## Br2Cd (space group R-3m, No. 166), ultrathin sheet, N = 2 layers
HSE06+D3 results
average electron effective mass: 0.32 m₀

## AgZn2AlSe4 (space group Fmm2)
r²SCAN+D3(BJ) results
average electron effective mass: 0.14 m₀